Simulation summary

When 1T-PtSe2 [P-3m1] is calculated with optB88-vdW, the lowest optical phonon at the zone centre (negative if imaginary) is 161.6 cm⁻¹.
When Nb2Zr2CN [#156] (lattice parameters set to Ta2Nb2CN values) is calculated with DFT (r2SCAN), the lowest optical phonon at the zone centre (negative if imaginary) is 69.35 cm⁻¹.
When PdAuCaGe2 [#119] is calculated with DFT-PBEsol, the lowest optical phonon at the zone centre (negative if imaginary) is 29.53 cm⁻¹.
When RbBeSb [P-6m2] is calculated with DFT-PBEsol, the lowest optical phonon at the zone centre (negative if imaginary) is 69.88 cm⁻¹.
We ran vdW-DF3-opt2 on LaH2I [P-3m1] and found that its lowest optical phonon at the zone centre (negative if imaginary) is 35.56 cm⁻¹.
When SnPd [#194] (lattice parameters set to AuSn values) is calculated with DFT (LDA), the lowest optical phonon at the zone centre (negative if imaginary) is 67.97 cm⁻¹.
When ScZr4Mg [Cmmm] is calculated with hybrid DFT (HSE06), the lowest optical phonon at the zone centre (negative if imaginary) is 104.5 cm⁻¹.
When GaPtNiCa2 [#44] (at p = 6 GPa) is calculated with DFT (r2SCAN), the lowest optical phonon at the zone centre (negative if imaginary) is 106.2 cm⁻¹.